- ZnCo in #191, spins ferromagnetic: PBEsol (remark: doubtful: it includes the strain energy of another functional's geometry) formation energy 0.24 eV/atom